Calculated properties

Task: estimate the DFT (PBEsol) result for a (100)-oriented surface of CoPdSi [P4/nmm, #129] (3.5 Å thick film).
Answer: DOS within ~0.2 eV of E_F 1.089 states/eV per atom, degree of spin polarisation around E_F -67.87 % and largest single-site spin moment (m_max) 1.061 μ_B

Q: What does optB86b-vdW give for IrSnSe4 [C2/m, #12]?
A: The DOS within ~0.2 eV of E_F is 0.649 states/eV per atom.

Task: estimate the DFT (PBEsol) result for a (110) film of HfAl (about 12 Å thick, with Zr for the outermost Hf).
Answer: DOS within ~0.2 eV of E_F 0.916 states/eV per atom

Task: estimate the DFT (PBEsol) result for a (11-20) film of TiAuAl (about 9 Å thick, with In for the outermost Al).
Answer: DOS within ~0.2 eV of E_F 0.938 states/eV per atom

Q: What does r²SCAN+SOC give for a (11-20)-oriented surface of Ru2PtAg [R3m, #160] (8.1 Å thick film)?
A: The DOS within ~0.2 eV of E_F is 1.015 states/eV per atom.

Q: What does r²SCAN+rVV10 give for a (001)-oriented surface of Ru5Rh [C2/m, #12] (8.5 Å thick film)?
A: The DOS within ~0.2 eV of E_F is 1.173 states/eV per atom.

Q: What does DFT (r2SCAN) give for Pd4BiAs3 [Imm2, #44]?
A: The DOS within ~0.2 eV of E_F is 0.415 states/eV per atom.

Q: What does DFT (r2SCAN) give for a (11-20)-oriented surface of IrO3 (iridium trioxide) [R-3c, #167] (12.0 Å thick film)?
A: The DOS within ~0.2 eV of E_F is 0.492 states/eV per atom.

Q: What does DFT (r2SCAN) give for the (101) surface of Hf4AlP [P4/mcc] (6.1 Å film)?
A: The DOS within ~0.2 eV of E_F is 0.875 states/eV per atom.

Task: estimate the DFT (PBEsol) result for BaZn2Sb2 [P4/nmm, #129] (remark: doubtful).
Answer: DOS within ~0.2 eV of E_F 0.353 states/eV per atom

Q: What does DFT (PBEsol) give for the (100) surface of LaCuNiGe2 [I-4m2] (4.2 Å film) (remark: doubtful)?
A: The DOS within ~0.2 eV of E_F is 0.801 states/eV per atom.

Task: estimate the DFT (PBEsol) result for VO (vanadium monoxide) [R-3m, #166].
Answer: DOS within ~0.2 eV of E_F 0.683 states/eV per atom and mean Fermi speed 4.639 10⁵ m/s